Computed values

Within r²SCAN, AgBS2 in I-42d, tetragonal is found to have a net spin moment of 0.00 μB/atom.